Simulation summary

crystal; space group; method; remark; net magnetic moment μ [μ_B/atom]
RbCoSn3; P63/mmc; r2SCAN+rVV10; the magnetic order is undecided; 0.00